DFT results

CsKIn2Pb2 (P4mm, tetragonal), +1.12% shear strain between [100] and [001] by DFT (r2SCAN) => lowest q = 0 optical phonon frequency ν_opt (minus sign if imaginary) 25.21 cm⁻¹
CuPSe (Pmn21, orthorhombic) by DFT (r2SCAN) (remark: without LO-TO splitting) => highest Γ-point phonon frequency 394 cm⁻¹
YNi3Au2 (P6/mmm, hexagonal), on the lattice of YNi3Cu2 by MACE-MPA-0 (machine-learned potential) (remark: without LO-TO splitting) => highest Γ-point phonon frequency 358 cm⁻¹
BaMgAu2 (R-3m) by DFT-PBEsol => DOS near EF (about ±0.2 eV) 0.483 states/eV per atom, average vF 6.249 10⁵ m/s, Voigt–Reuss–Hill shear modulus 22.26 GPa, Hill Young's modulus EH 57.87 GPa, elastic tensor component C11 92.31 GPa, elastic tensor component C12 41.69 GPa
In4AsPSb2 (I-4, tetragonal) by hybrid DFT (HSE06) => effective mass of electrons 0.03 m₀
BaPO3 (Fm-3m, cubic) by DFT (r2SCAN) => effective mass of electrons 0.32 m₀
CsGaGeBrCl5 (P1, triclinic), on the lattice of RbGaGeBrCl5 by hybrid DFT (HSE06) => calculated electronic band gap 3.96 eV
zinc metastannate (ZnSnO3) (Pnma, orthorhombic) by r²SCAN+D3(BJ) => mean electronic dielectric constant ε∞ 4.474, n∞ (orientational average) 2.115
rock-salt PbTe (Fm-3m), +2.25% uniaxial strain along [110], other dimensions held by DFT (r2SCAN) (remark: doubtful) => mean electronic dielectric constant ε∞ 22.05, n∞ (orientational average) 4.695; vs lab value: unstrained PbTe (Fm-3m): refractive index 5.48 (at 18520 nm); unstrained PbTe (cubic, Fm-3m): electronic permittivity 33
MgHg2Te3 (I-4m2, tetragonal), on the lattice of CdHg2Te3 by HISS => calculated minimum vertical band gap 1.112 eV
GaAlN2 (P4/nmm, tetragonal), at 5 GPa by HSE06+BSE => n_BSE(589 nm) 2.412
MgCu2GeSeTe3 (Cm, monoclinic) by DFT (r2SCAN) => Ge-site bond length averaged over the 4 nearest neighbours 2.580 Å
AlBN2 (Pm, monoclinic) by r²SCAN+rVV10 => cell length a 3.122 Å, b 2.782 Å, c 4.423 Å, density ρ 2.904 g/cm^3, average nearest-neighbour interatomic distance 1.529 Å, angle β between the conventional lattice vectors a and c 101.7 deg
ZnNbF6 (P312, trigonal) by MS1 (remark: doubtful: it includes the strain energy of another functional's geometry) => heat of formation -2.61 eV/atom
In2AlPSb2 (Cm, monoclinic) by DFT (r2SCAN) => effective mass of electrons 0.06 m₀
Cu2MnGeS2Te2 (Fmm2) by DFT-PBEsol => DOS near EF (about ±0.2 eV) 0.288 states/eV per atom, spin polarization P close to the Fermi level 14.49 %, maximum spin magnetic moment on a single atom 3.834 μ_B
Ti2TaPd (P4/mmm, tetragonal) by LAK => DOS near EF (about ±0.2 eV) 0.838 states/eV per atom, average vF 4.072 10⁵ m/s
AlZn3 (R-3m), -1.5% biaxial strain in the (0001) plane by DFT-PBEsol (remark: doubtful: the k-mesh, or the interpolation on it, may be too coarse) => strain energy Es 0.942 meV per atom, avg. in-plane stress (+ = tension) -0.315 GPa
TiPtSe3Te (P3m1, trigonal), on the lattice of HfPtSe3Te by rVV10 => DOS near EF (about ±0.2 eV) 0.528 states/eV per atom
CdZn3Se3Te (R3m) by r²SCANh => calculated minimum vertical band gap 1.574 eV
LaMg6Al2 (P4/mmm, tetragonal) by DFT-PBEsol => calculated electronic band gap 0.00 eV
YAgSe2 (P-3m1, trigonal) by r²SCANh => calculated minimum vertical band gap 2.230 eV
Sn3Se4 (Pbam, orthorhombic) by PET-MAD-S 1.6 (machine-learned potential) (remark: doubtful: it relaxed to a cell whose proportions differ from the given one's by over 8%) => heat of formation -0.41 eV/atom
Nb2TiSiC4 (P3m1, trigonal), +2.4% uniaxial strain along [11-20], other dimensions held by DFT (r2SCAN) (remark: without LO-TO splitting) => highest Γ-point phonon frequency 711 cm⁻¹